First-principles data

PET-OMat-S (machine-learned potential) predicts that a neutral In monovacancy in SnInNi6 (P4/mmm, #123) (supercell size: 32 atoms, reference: pure elements) has a ΔE_f of 2.81 eV.

DFT (r2SCAN) predicts that a neutral Ba monovacancy (14-fold site) in Ba9Ge4O (C2/m, #12) (supercell size: 28 atoms, reference: pure elements) has a ΔE_f of 2.17 eV.

DFT-LDA predicts that a neutral Cu-on-W antisite (site 2 of 3) in W4IrCuAl10 (P4/mmm) (32-atom cell, from the pure elements) (remark: doubtful: it includes the strain energy of another functional's geometry) has a ΔE_f of -0.26 eV.

MACE-MPA-0 (machine-learned potential) gives a neutral Pd vacancy (site 5 of 5) in HfPd14Ag (P4/mmm) (32-atom cell, from the pure elements) a ΔE_f of 1.38 eV.

DFT (r2SCAN) gives a neutral O vacancy in CrSnO2 (R-3m) (28-atom cell, from the pure elements) a ΔE_f of 4.72 eV.

DFT (PBEsol) predicts that a neutral Te monovacancy (site 2 of 2) in Bi2La6AsTe3 (P-1, #2) (supercell size: 36 atoms, reference: pure elements) has a ΔE_f of 4.09 eV.

r²SCAN+SOC gives a neutral Pd monovacancy (11-fold site) in In2Pd4CaSr (P-6m2, #187) (supercell size: 32 atoms, reference: pure elements) (remark: doubtful: it includes the strain energy of another functional's geometry) a ΔE_f of 1.14 eV.

OFR2 predicts that a neutral Mg-on-Cu antisite in Mg3PdCu (Cmcm) (30-atom cell, from the pure elements) (remark: doubtful: it includes the strain energy of another functional's geometry) has a ΔE_f of 0.10 eV.

DFT (PBEsol) predicts that a neutral Cd vacancy in ilmenite CdSnO3 (R-3) (40-atom cell, from the pure elements) has a ΔE_f of 5.77 eV.

DFT (PBEsol) gives a neutral Pd monovacancy (next to 3 Au, 2 Fe and 7 Pd) in AuPd3Fe (C2/c, #15) (supercell size: 30 atoms, reference: pure elements) a ΔE_f of 1.50 eV.

DFT-LDA gives a neutral Cu vacancy in 2H-CuGaO2 (P63/mmc) (32-atom cell, from the pure elements) (remark: doubtful: it includes the strain energy of another functional's geometry) a ΔE_f of 1.36 eV.

hybrid DFT (HSE06) predicts that a neutral Te monovacancy (site 1 of 2) in InScTe2 (R3m, #160) (supercell size: 28 atoms, reference: pure elements) (remark: doubtful: it includes the strain energy of another functional's geometry) has a ΔE_f of 3.17 eV.

hybrid DFT (HSE06) predicts that a neutral N vacancy (site 2 of 5) in Ga7AlN5P3 (Pm) (32-atom cell, from the pure elements) (remark: doubtful: it includes the strain energy of another functional's geometry) has a ΔE_f of 1.83 eV.

DFT (PBEsol) predicts that a neutral P vacancy in ScCu4P2 (P42/mnm) (28-atom cell, from the pure elements) has a ΔE_f of 2.33 eV.

hybrid DFT (HSE06) gives a neutral Cu-on-Ni antisite in CuNiV2 (P4/mmm, #123) (supercell size: 36 atoms, reference: pure elements) (remark: doubtful: it includes the strain energy of another functional's geometry) a ΔE_f of 0.59 eV.

hybrid DFT (HSE06) predicts that a neutral Te monovacancy in SnSTe (Imma, #74) (supercell size: 36 atoms, reference: pure elements) (remark: doubtful: it includes the strain energy of another functional's geometry) has a ΔE_f of 0.66 eV.